DFT results

Compound, Case, Functional, Remark, Result
wurtzite-structure ZnS with 25% of its cation sites occupied by Ca, "zero pressure, single Zn₃₆Ca₁₂S₄₈ SQS realization, uniform (no nucleation or domain walls) switching through the layered hexagonal structure", r2SCAN+rVV10, -, volume per cation site at the transition state 42.38 Å3; c/a (TS) 1.382; theoretical band gap (at the transition state) 2.17 eV
"GaN (wurtzite), Li content 8.33% and Zr content 16.7% of cation sites", "no applied stress, one SQS realization with cell contents Ga₃₆Zr₈Li₄N₄₈", r2SCAN+rVV10, -, V/N_cation 23.91 Å3; c-to-a ratio 1.586; average internal parameter u 0.3833
"O-deficient, N-doped tetragonal Hf₀.₅Zr₀.₅O₂ (P42/nmc) with 3.12% N on anion sites and 1.56% compensating vacancies on O sites", "-2% biaxial strain relative to the polar phase's (001) plane, lowest-energy orientation for this phase, one Hf₁₆Zr₁₆O₆₁N₂ SQS cell", r2SCAN+rVV10, -, V/N_cation 32.57 Å3; mean in-plane stress (tensile positive) -8.1 GPa
"orthorhombic antipolar ZrO₂ (space group No. 61, Pbca) containing titanium on 12.5% of its cation sites", "+2% biaxial strain relative to the polar phase's (001) plane, lowest-energy orientation for this phase, one Zr₂₈Ti₄O₆₄ SQS cell", r2SCAN+rVV10, -, V/N_cation 33.66 Å3; mean in-plane stress (tensile positive) 7.9 GPa
polar orthorhombic (Pca21) HfO₂ with Ba on 6.25% of the cation sites and Nb on 12.5% of the cation sites, "no applied stress, one SQS realization with cell contents Hf₂₆Nb₄Ba₂O₆₄", r2SCAN+rVV10, -, V/N_cation 33.81 Å3; mean polar off-site displacement of the anion sublattice from fluorite 0.301 Å
"ZnO (wurtzite), Na content 4.17% and In content 4.17% of cation sites", "stress-free, one Zn₄₄Na₂In₂O₄₈ SQS, most favourable unconstrained ferroelectric reversal path identified in a cell of 48 f.u.", r2SCAN+rVV10, -, volume per cation site at the transition state 24.31 Å3; c/a (TS) 1.594; theoretical band gap (at the transition state) 1.10 eV
polar orthorhombic (Pca21) Hf0.5Zr0.5O2 with Sn on 6.25% of the cation sites, "(001) film at 0% biaxial strain, one quasi-random Hf15Zr15Sn2O64 cell, lowest unconstrained path found for polarization reversal in 32 formula units", r2SCAN+rVV10, -, volume per cation site at the transition state 33.52 Å3; theoretical band gap (at the transition state) 4.30 eV
"vacancy-compensated Ga-doped Pca2₁ Hf₀.₇₅Zr₀.₂₅O₂, Ga on 12.5% of cation sites and vacancies on 3.12% of O sites", "no applied stress, one SQS realization with cell contents Hf₂₁Zr₇Ga₄O₆₂", r2SCAN+rVV10, -, V/N_cation 33.15 Å3; mean polar off-site displacement of the anion sublattice from fluorite 0.194 Å
polar Pca21 HfO₂ containing 12.5 La atoms per 100 cation sites and 3.12 compensating vacancies per 100 O sites (dopants successively filling adjacent cation sheets normal to [001]), "stress-free Hf₂₈La₄O₆₂ supercell, uniform ferroelectric switching through the tetragonal phase", r2SCAN+rVV10, "the polar phase is strongly distorted; the tetragonal structure is no minimum here, so the path may pass by others", volume per cation site at the transition state 34.90 Å3; theoretical band gap (at the transition state) 3.60 eV
lanthanum-doped wurtzite ZnO (12.5% of the cation sites) with 6.25% compensating cation vacancies, "zero pressure, single Zn₃₉La₆O₄₈ SQS realization, uniform (no nucleation or domain walls) switching through the layered hexagonal structure", r2SCAN+rVV10, -, volume per cation site at the transition state 23.88 Å3; c/a (TS) 1.339; theoretical band gap (at the transition state) 1.65 eV
"AlN with dual cation substitution by Sr (4.17%) and Si (4.17%) in the layered-hexagonal (h-BN-type) phase, layers held planar", "no applied stress, one SQS realization with cell contents Al₄₄Sr₂Si₂N₄₈", r2SCAN+rVV10, -, V/N_cation 20.07 Å3; c-to-a ratio 1.266
polar orthorhombic (Pca21) Hf0.5Zr0.5O2 with Sc on 6.25% of the cation sites and Cl on 3.12% of the anion sites, "stress-free, one quasi-random Hf15Zr15Sc2O62Cl2 cell, uniform polarization reversal with oxygen crossing the cation planes, through Pbcm", r2SCAN+rVV10, -, volume per cation site at the transition state 33.36 Å3; theoretical band gap (at the transition state) 4.40 eV
polar orthorhombic (Pca21) ZrO2 with Se on 6.25% of the anion sites, "stress-free, Zr32O60Se4 cell, uniform polarization reversal through the tetragonal structure", r2SCAN+rVV10, "the tetragonal structure is no minimum here, so the path may pass by others", volume per cation site at the transition state 37.00 Å3; theoretical band gap (at the transition state) 2.29 eV
antipolar orthorhombic Pbca ZrO₂ with cation fractions of 6.25% calcium and 6.25% tungsten, "no applied stress, one SQS realization with cell contents Zr₂₈Ca₂W₂O₆₄", r2SCAN+rVV10, -, V/N_cation 33.70 Å3
polar orthorhombic ZrO₂ (space group 29) with a cation-site Ce fraction of 12.5%, "uniform switching with polar-spacer interchange, (111) film, ε_biax = -2%, one quasirandom Zr₂₈Ce₄O₆₄ cell", r2SCAN+rVV10, -, volume per cation site at the transition state 34.41 Å3; theoretical band gap (at the transition state) 2.51 eV
rock salt ZnO with Ce on 4.17% of the cation sites and compensating vacancies on 4.17% of the cation sites, "stress-free, one quasi-random Zn44Ce2O48 cell", r2SCAN+rVV10, -, V/N_cation 19.63 Å3
polar orthorhombic HfO₂ (space group 29) with a cation-site Ti fraction of 6.25%, "+2% biaxial strain relative to the polar phase's (001) plane, lowest-energy orientation for this phase, one Hf₃₀Ti₂O₆₄ SQS cell", r2SCAN+rVV10, -, V/N_cation 33.61 Å3; mean in-plane stress (tensile positive) 5.6 GPa
"ZrO₂ (orthorhombic, Pca21, polar) with 3.12% of the anions replaced by Se", "relaxed lattice, Zr₃₂O₆₂Se₂ simulation cell", r2SCAN+rVV10, -, V/N_cation 34.61 Å3; mean polar off-site displacement of the anion sublattice from fluorite 0.346 Å
"vacancy-compensated Ca-doped Pca2₁ Hf₀.₂₅Zr₀.₇₅O₂, Ca on 6.25% of cation sites and vacancies on 3.12% of O sites", "stress-free, one Zr₂₃Hf₇Ca₂O₆₂ SQS, most favourable unconstrained ferroelectric reversal path identified in a cell of 32 f.u.", r2SCAN+rVV10, -, volume per cation site at the transition state 33.71 Å3; theoretical band gap (at the transition state) 3.91 eV
polar orthorhombic HfO₂ (space group 29) with a cation-site Ti fraction of 12.5%, "(111) layer, -2% biaxial strain, one quasi-random Hf₂₈Ti₄O₆₄ structure, lowest polarization-inversion path found with no constraint on the path, 32 formula units", r2SCAN+rVV10, -, volume per cation site at the transition state 31.81 Å3; theoretical band gap (at the transition state) 3.41 eV
"vacancy-compensated Be-doped Pca2₁ ZrO₂, Be on 3.12% of cation sites and vacancies on 1.56% of O sites", "(111) layer, -2% biaxial strain, one quasi-random Zr₃₁BeO₆₃ structure, lowest polarization-inversion path found with no constraint on the path, 32 formula units", r2SCAN+rVV10, -, volume per cation site at the transition state 33.36 Å3; theoretical band gap (at the transition state) 4.33 eV
polar orthorhombic (Pca21) ZrO₂ with La on 6.25% of the cation sites and Ta on 6.25% of the cation sites, "(001) thin film, in-plane biaxial strain +2%, one Zr₂₈La₂Ta₂O₆₄ quasirandom supercell, homogeneous ferroelectric switching with the path passing through the tetragonal polymorph", r2SCAN+rVV10, the tetragonal structure is distorted, volume per cation site at the transition state 35.82 Å3; theoretical band gap (at the transition state) 4.34 eV
"AlN with dual cation substitution by Ca (16.7%) and Hf (16.7%) in the layered-hexagonal (h-BN-type) phase, layers held planar", "ε_xx = ε_yy = -2% referred to the wurtzite phase's (0001) plane, one SQS realization, Al₃₂Ca₈Hf₈N₄₈", r2SCAN+rVV10, -, V/N_cation 21.79 Å3; c-to-a ratio 1.490; mean in-plane stress (tensile positive) -30.3 GPa
rock-salt Al₀.₇₅Sc₀.₂₅N co-doped with 8.33 at.% Mg and 8.33 at.% Zr (cation basis), "no applied stress, one SQS realization with cell contents Al₂₈Sc₁₂Zr₄Mg₄N₄₈", r2SCAN+rVV10, -, V/N_cation 19.20 Å3
polar orthorhombic (Pca21) ZrO2 with Al on 6.25% of the cation sites and Ta on 6.25% of the cation sites, "(001) film at -2% biaxial strain, one quasi-random Zr28Al2Ta2O64 cell, uniform polarization reversal with the polar and spacer layers swapping roles", r2SCAN+rVV10, -, volume per cation site at the transition state 32.53 Å3; theoretical band gap (at the transition state) 4.15 eV
wurtzite AlN:Mg (12.5% of cation sites) with compensating N vacancies (4.17% of N sites), "stress-free, one Al₄₂Mg₆N₄₆ SQS, most favourable unconstrained ferroelectric reversal path identified in a cell of 48 f.u.", r2SCAN+rVV10, -, volume per cation site at the transition state 21.76 Å3; c/a (TS) 1.594; theoretical band gap (at the transition state) 1.07 eV
Pca2₁ Hf₀.₅Zr₀.₅O₂, "(101) thin film, in-plane biaxial strain +2%, one Hf₁₆Zr₁₆O₆₄ quasirandom supercell, homogeneous ferroelectric switching with the path passing through the tetragonal polymorph", r2SCAN+rVV10, the tetragonal structure is distorted, volume per cation site at the transition state 33.97 Å3; theoretical band gap (at the transition state) 4.69 eV
antipolar Pbca phase of ZrO₂ with 6.25% cation-site Y and 3.12% anion-site H substitution, "no applied stress, one SQS realization with cell contents Zr₃₀Y₂O₆₂H₂", r2SCAN+rVV10, -, V/N_cation 33.91 Å3
"Si-substituted Zn₀.₆₇Mg₀.₃₃O in the rocksalt structure (cation-site occupancy: 2.08% Si, 2.08% compensating vacancies)", "no applied stress, one SQS realization with cell contents Zn₃₀Mg₁₆SiO₄₈", r2SCAN+rVV10, -, V/N_cation 18.87 Å3
"vacancy-compensated Ag-doped Pca2₁ HfO₂, Ag on 6.25% of cation sites and vacancies on 4.69% of O sites", "unstressed, one Hf₃₀Ag₂O₆₁ SQS, uniform polarization inversion, SA-type oxygen displacement across the cation planes, Pbcm structure on the path", r2SCAN+rVV10, -, volume per cation site at the transition state 32.92 Å3; theoretical band gap (at the transition state) 2.65 eV
polar orthorhombic (Pca21) Hf0.5Zr0.5O2 with Sr on 6.25% of the cation sites and compensating vacancies on 3.12% of the O sites, "(111) film at +2% biaxial strain, one quasi-random Hf15Zr15Sr2O62 cell, uniform polarization reversal with the polar and spacer layers swapping roles", r2SCAN+rVV10, -, volume per cation site at the transition state 34.55 Å3; theoretical band gap (at the transition state) 4.28 eV
wurtzite Al₀.₆₇Sc₀.₃₃N with 8.33% of the anions replaced by As, "zero pressure, single Al₃₂Sc₁₆N₄₄As₄ SQS realization, uniform (no nucleation or domain walls) switching through the layered hexagonal structure", r2SCAN+rVV10, -, volume per cation site at the transition state 23.38 Å3; c/a (TS) 1.258; theoretical band gap (at the transition state) 1.24 eV